H-terminated 2×1 surface of 3C-SiC(001), neutral N atom on C's site, cell cross-section 1.52 nm² parallel to the surface
functional: HSE06-D3(BJ)//r2SCAN+rVV10
remark: r2SCAN+rVV10 missed its lab check; its electronic state is in doubt
E_seg(8→2) (negative = favourable): 0.19 eV
segregation energy from the eighth atomic layer to the fourth atomic layer (between the dimer rows) (negative if favourable): 0.12 eV
segregation energy from the eighth atomic layer to the fourth atomic layer (under a dimer row) (negative if favourable): 0.10 eV
segregation energy from the eighth atomic layer to the sixth atomic layer (negative if favourable): 0.07 eV

H-terminated diamond(111), neutral As atom on C's site, cell cross-section 0.88 nm² parallel to the surface
functional: RPBE//r2SCAN+rVV10
remark: r2SCAN+rVV10 missed its lab check; a carrier lies partly on the slab's underside; its electronic state is in doubt
E_seg(8→2) (negative = favourable): -1.62 eV
segregation energy from layer 8 to layer 3, negative if favorable: -0.62 eV
segregation energy from layer 8 to layer 4, negative if favorable: -0.18 eV
8th-to-top-layer segregation energy including loss of the site's H as ½ H2(g), negative if favoured: -6.05 eV